First-principles data

Within MACE-MPA-0 (machine-learned potential), Ga1 O3 Sc1 (space group R3c) is found to have an average volume per atom of 11.0 Å³/atom.
Within HSE06@PBE, As1 Cd1 (space group Pbca) (remark: doubtful: the step to a band edge, which was taken from another method's bands, may not hold here) is found to have a calculated smallest direct gap of 0.608 eV.
Within GW (G₀W₀@PBE), AlBN2 (space group R3m) (+2% biaxial strain in the (0001) plane, other dimensions held) is found to have a calculated band gap of 4.65 eV.
Within GLLB-SC, O6 Pb2 Sn1 Ti1 (space group R3m) is found to have a calculated band gap of 4.22 eV.
cubic CdF$_2$ was studied in HSE06+SOC, where its calculated band gap equals 4.98 eV. In the lab, CdF2 (Fm-3m) shows a band gap of 8.0 eV (approximate value).
As1 Ga1 In1 Sb1 (space group R3m) was studied in LAK, where its E$_f$ equals -0.38 eV per atom.
Sn (space group I4/mmm) was studied in GFN1-xTB (tight binding), where its bulk modulus B equals 52 GPa. In the lab, Sn (I41/amd) shows a bulk modulus of 52 GPa (polycrystal, annealed, commercial purity).
Within DFT-LDA, wurtzite HgTe (space group P63mc) is found to have an E$_f$ of -0.09 eV per atom. Measurements on HgTe (F-43m) find a formation enthalpy of -7.6 kcal/mol (298 K).